DFT results

We ran r2SCAN+U on Ba2GaWO6 (space group R-3m, #166) and found that its net spin moment is 0.1 Bohr magnetons per atom.

We ran r2SCAN+rVV10 on C24H28Co2 (space group P-1, #2) and found that its distance to the convex hull is 156 meV per atom, its cohesive energy is 4.83 eV atom⁻¹ and its ρ_calc is 1.55 g/cm^3.

We ran DFT-r2SCAN on PdCu5Al2 (space group Pbam, #55) and found that its V_zz at the Pd nucleus is -5.74 ×10²¹ V/m², its asymmetry parameter of the electric field gradient at Pd is 0.36, its unsigned quadrupole coupling constant (QCC) of Pd is 91.6 MHz, its highest Pd NQR frequency is 26.8 MHz, its V_zz at the Al nucleus is 0.59 ×10²¹ V/m² and its asymmetry parameter of the electric field gradient at Al is 0.55.

We ran DFT-r2SCAN on LaRh4Sn (space group F-43m, #216) and found that its Sn 5s electron count per atom (filled states) is 1.4, its E_F-referenced center of mass of the occupied Sn 5s partial DOS is -7.43 eV, its Sn 5p electron count per atom (filled states) is 2.3 and its E_F-referenced center of mass of the occupied Sn 5p partial DOS is -3.51 eV.

We ran DFT-HSE06 on Ag2IrO5 (space group C2/c) and found that its calculated band-gap energy (incl. SOC) is 0.00 eV.

We ran DFT-r2SCAN on LiScC (space group F-43m, #216) and found that its calculated VBM–CBM gap is 1.3 eV.

We ran DFT-r2SCAN on Hf5Si3 (space group I4/mcm) and found that its Bader volume averaged over Hf sites is 16.1 Å^3 and its Bader volume averaged over Si sites is 21.8 Å^3.

When UV3O10 (space group P-1, #2) is calculated with r2SCAN+U, the shear elastic modulus is 60.9 GPa, the modulus of elasticity is 155 GPa, the Poisson's ratio (μ) is 0.27, the ρ_calc is 5.37 g/cm^3, the hydrostatic bulk modulus is 95.4 GPa and the elastic anisotropy (universal index) is 1.7.

When Li2ZnSn2 (space group I4_1/amd, #141) is calculated with DFT-r2SCAN, the average Li Bader charge is 0.87 e, the average Zn Bader charge is -0.37 e and the average Sn Bader charge is -0.69 e.

We ran DFT-r2SCAN on SmNi4Si (space group Cmmm, #65) and found that its ρλ along the worst axis is 15.2 ×10⁻¹⁶ Ω m².

When C12H10Br2N2Zn (space group P-1) is calculated with r2SCAN+rVV10, the average N Bader charge is -1.35 e, the average H Bader charge is 0.09 e, the average Zn Bader charge is 1.10 e, the average C Bader charge is 0.16 e and the average Br Bader charge is -0.62 e.

We ran r2SCAN+rVV10 on C13H19NO2 (space group Cc, #9) and found that its V_zz at the N nucleus is -9.30 ×10²¹ V/m², its asymmetry parameter of the electric field gradient at N is 0.05, its unsigned quadrupole coupling constant (QCC) of N is 4.60 MHz and its highest N NQR frequency is 3.51 MHz.